r²SCAN+rVV10 and r²SCAN run on palladium tin oxide Pd₂SnO₆ in C2/m, #12 finished: hole Fröhlich parameter αh = 1.51, stabilisation energy of the hole polaron = 79 meV, h⁺ polaron eff. mass = 3.1 m_e, average LO phonon energy = 54 meV